DFT results

O1-NiO2 [P-3m1, No. 164] by DFT (LDA) (remark: doubtful: it relaxed to a cell whose proportions differ from the given one's by over 8%) → calculated E_gap 0.70 eV
NaYIn2Cl6 [R3, No. 146], on the lattice of NaScIn2Cl6 by GW (G0W0@HSE06) → calculated E_gap 5.71 eV
Ga2AlAsSb2 [Imm2, No. 44] by HISS → calculated E_gap 1.24 eV
InGa2As3 [Imm2, No. 44] by WC → calculated E_gap 0.00 eV
AgAlS2 [P3m1, No. 156], -0.8% biaxial strain in the (11-20) plane by DFT-PBEsol → calculated E_gap 1.71 eV; vs measured: unstrained AgAlS2 (chalcopyrite, I-42d): band gap = 3.13 eV
Pd3TeSe [R3, No. 146] by hybrid DFT (HSE06) → calculated E_gap 0.00 eV
HfRhPdSn [F-43m, No. 216], on the lattice of HfRhNiSn by hybrid DFT (HSE06) → calculated E_gap 0.00 eV
PbMg2ZnSe4 [Pm] by PBEsol+D3(BJ) → calculated E_gap 0.78 eV
SnBr4 [P-43m, No. 215] by MS2 → calculated E_gap 2.91 eV
In4Ga3P3As4 [R3m, No. 160], -1.5% uniaxial strain along [0001] by hybrid DFT (HSE06) → calculated E_gap 0.76 eV
Sc3AlN4 [Pm-3m, No. 221], -2.25% uniaxial strain along [001], other dimensions held by hybrid DFT (HSE06) → calculated E_gap 1.33 eV
BaPtZnIn [R3m, No. 160], -0.75% uniaxial strain along [0001] by DFT (r2SCAN) → calculated E_gap 0.00 eV